Computed values

Q: What does DFT-PBEsol give for YLuSi2O7 in No. 5?
A: The ε(0) is 9.0.

Task: estimate the DFT-PBEsol result for CdSn4S2Te3 in No. 107.
Answer: ΔHf -0.31 eV per atom

Q: What does revPBE+D3(BJ) give for Li2PNO2 in No. 36 (+3% biaxial strain in the (010) plane, other dimensions held) (remark: doubtful)?
A: The hole effective mass (harmonic mean over directions) is 5.545 m₀.

Task: estimate the PBE+D3(BJ) result for NbMoS4 in P-6m2 (-0.75% uniaxial strain along [11-20]).
Answer: density of electronic states g(E) within roughly 0.2 eV on either side of the Fermi level 0.425 states/eV per atom, strain energy 0.705 meV/atom and longitudinal stress in uniaxial tension (+) or compression (−) -1.449 GPa